{"compound": "breaking of the Si–O bond (Si(OH)2-O in ring Si(OH)2O(SiH2O)3, cluster model of SiO2) by the H2PO4⁻ anion in aqueous solution", "system": "3 additional explicit water molecules, 1 M etchant, associative mechanism", "method": "ωB97M-V/C-PCM//B3LYP-D4", "remark": "this method missed its lab check; the change with temperature is unreliable", "log10 of the Eyring rate per bond in s⁻¹ (80 °C, 1 mol/L of etchant)": 0.4, "log10 of the Eyring rate per bond in s⁻¹ (160 °C, 1 mol/L of etchant)": 0.6}